a-InGaZnO4 obtained at a quenching rate of 3 K ps⁻¹, O atom (neighbours Ga at 1.92 Å (which has 4 O), Zn at 1.94 Å (4 O), Ga at 2.00 Å (4 O), Ga at 2.18 Å (5 O); 2.53 Å from the defect) at interstitial H (charge 0; as H on metal; nearest metals Zn at 1.8 Å, Zn at 2.1 Å, In at 2.6 Å, Zn at 2.8 Å and In at 3.1 Å)
functional: HSE06 on r2SCAN geometries
remark: a learned potential made the glass; the structure isn't a minimum in HSE06; this form is never the stable one in HSE06
isotropic ¹⁷O hyperfine coupling: -19.4 MHz
principal ¹⁷O hyperfine value (smallest in size): -9.7 MHz
principal ¹⁷O hyperfine value (middle in size): -9.8 MHz
principal ¹⁷O hyperfine value (largest in size): -38.7 MHz